Formula; System; Functional; Remark; Total electron-impact ionization cross section at 50 eV [Å²]; Total electron-impact ionization cross section at 70 eV [Å²]; Total electron-impact ionization cross section at 100 eV [Å²]; Total electron-impact ionization cross section at 200 eV [Å²]; Total electron-impact ionization cross section at 500 eV [Å²]; Total electron-impact ionization cross section at 1000 eV [Å²]
gaseous Ir(hfac)(C2H4)2; name: bis(ethylene)(hexafluoroacetylacetonato)iridium; binary-encounter-Bethe (BEB) theory on Hartree-Fock orbitals with an ωB97M-V threshold; "not checked against measurements; Hartree-Fock's electronic state may differ from DFT's"; 26.5; 29.8; 30.6; 26.3; 16.5; 10.3
gaseous SiMe2(NiPr2); name: (diisopropylamido)dimethylsilicon; binary-encounter-Bethe (BEB) theory on Hartree-Fock orbitals with an ωB97M-V threshold; not checked against measurements; 25.6; 27.1; 26.3; 20.7; 12.0; 7.26
gaseous Si(OH)(OtBu)2; name: bis(tert-butoxo)(hydroxo)silicon; binary-encounter-Bethe (BEB) theory on Hartree-Fock orbitals with an ωB97M-V threshold; not checked against measurements; 25.2; 27.4; 27.2; 22.1; 13.2; 8.05
gaseous IrCp(C2H4)(CO); name: carbonyl(cyclopentadienyl)(ethylene)iridium; binary-encounter-Bethe (BEB) theory on Hartree-Fock orbitals with an ωB97M-V threshold; "not checked against measurements; Hartree-Fock's electronic state may differ from DFT's"; 22.3; 23.8; 23.4; 18.9; 11.2; 6.85
gaseous TaCl3(OEt); name: trichloro(ethoxo)tantalum; binary-encounter-Bethe (BEB) theory on Hartree-Fock orbitals with an ωB97M-V threshold; "not checked against measurements; Hartree-Fock's electronic state may differ from DFT's"; 18.0; 19.3; 18.9; 15.1; 8.86; 5.38
gaseous InMe(NH3); name: ammine(methyl)indium; binary-encounter-Bethe (BEB) theory on Hartree-Fock orbitals with an ωB97M-V threshold; not checked against measurements; 10.8; 11.2; 10.8; 8.54; 5.10; 3.13
gaseous LaH; name: lanthanum monohydride; binary-encounter-Bethe (BEB) theory on Hartree-Fock orbitals with an ωB97M-V threshold; "not checked against measurements; its ionization threshold is unsure; Hartree-Fock's electronic state may differ from DFT's; spin-contaminated"; 9.38; 8.70; 7.65; 5.34; 2.87; 1.68
gaseous Zr(O)H; name: hydridooxozirconium; binary-encounter-Bethe (BEB) theory on Hartree-Fock orbitals with an ωB97M-V threshold; "not checked against measurements; Hartree-Fock's electronic state may differ from DFT's"; 6.80; 6.97; 6.70; 5.30; 3.13; 1.91
gaseous InMe(OSiMe3); name: methyl(trimethylsiloxo)indium; binary-encounter-Bethe (BEB) theory on Hartree-Fock orbitals with an ωB97M-V threshold; not checked against measurements; 19.0; 20.2; 19.7; 15.8; 9.41; 5.75
gaseous Mo(PH3); name: (phosphine)molybdenum; binary-encounter-Bethe (BEB) theory on Hartree-Fock orbitals with an ωB97M-V threshold; "not checked against measurements; Hartree-Fock's electronic state may differ from DFT's; a species has a lower, rearranged form"; 11.5; 11.4; 10.6; 7.94; 4.50; 2.69
gaseous In(C5Me5)Me; name: methyl(pentamethylcyclopentadienyl)indium; binary-encounter-Bethe (BEB) theory on Hartree-Fock orbitals with an ωB97M-V threshold; not checked against measurements; 30.1; 31.6; 30.7; 24.3; 14.3; 8.69
gaseous La(iPrCp)2; name: bis(isopropylcyclopentadienyl)lanthanum; binary-encounter-Bethe (BEB) theory on Hartree-Fock orbitals with an ωB97M-V threshold; "not checked against measurements; Hartree-Fock's electronic state may differ from DFT's"; 40.9; 42.7; 41.1; 32.1; 18.6; 11.3
gaseous AlH2(OH2); name: aquadihydridoaluminium; binary-encounter-Bethe (BEB) theory on Hartree-Fock orbitals with an ωB97M-V threshold; not checked against measurements; 7.05; 6.96; 6.43; 4.80; 2.72; 1.63
gaseous BCl2(PH3); name: dichloro(phosphine)boron; binary-encounter-Bethe (BEB) theory on Hartree-Fock orbitals with an ωB97M-V threshold; not checked against measurements; 12.7; 13.0; 12.3; 9.35; 5.29; 3.16
gaseous ScH2; name: scandium dihydride; binary-encounter-Bethe (BEB) theory on Hartree-Fock orbitals with an ωB97M-V threshold; "not checked against measurements; Hartree-Fock's electronic state may differ from DFT's"; 5.74; 5.63; 5.20; 3.89; 2.20; 1.32
gaseous WO(NMe2)2; name: bis(dimethylamido)oxotungsten; binary-encounter-Bethe (BEB) theory on Hartree-Fock orbitals with an ωB97M-V threshold; "not checked against measurements; Hartree-Fock's electronic state may differ from DFT's"; 20.1; 21.4; 21.1; 16.9; 10.1; 6.13